Simulation summary

Crystal, Space group, System, Functional, Remark, Result
CSe2, P42/mnm, -, rev-vdW-DF2, doubtful: it relaxed to a cell whose proportions differ from the given one's by over 8%, directional harmonic mean hole mass ⟨1/mh*⟩⁻¹ 1.552 mₑ
NaInGeS4, I-4, -, WC, -, formation enthalpy -0.7 eV/atom
MgSnF6 (magnesium tin fluoride), P312, -, r2SCAN, -, K0 56 GPa
ordered Mg0.8Zn0.2Te, R-3m, -, r2SCAN+rVV10, doubtful: it includes the strain energy of another functional's geometry, formation enthalpy -0.8 eV/atom
Si3Ge6C, R3m, -, EV93, -, D(E) averaged from about 0.2 eV below to about 0.2 eV above EF 0.059 states/eV per atom
intermetallic Mg3HfTi2Pd6, Cmmm, -, r2SCAN, -, calculated electronic band gap 0.0 eV
SrCaFe2O4, I4/mmm, -, PET-OMat-S (machine-learned potential), without LO-TO splitting, highest-frequency Γ mode without LO–TO splitting 545 cm-1
intermetallic Ir7Sn, Fm-3m, "+2.4% strain along the [110] axis, no transverse cell relaxation", HSE12, -, D(E) averaged from about 0.2 eV below to about 0.2 eV above EF 0.459 states/eV per atom